Simulation summary

compound; system; method; remark; isotropic part of the 121Sb hyperfine tensor at the atom with the largest spin, charge state +1 [MHz]
Ge dangling bond (backed by two Si and one Ge) with Sb in place of the Ge near the interface of SiO2 on relaxed Si0.5Ge0.5(001); 0.9 Å into the Si0.5Ge0.5 from interface 1; HSE06; "one site in one model; this method missed its lab check"; -273.4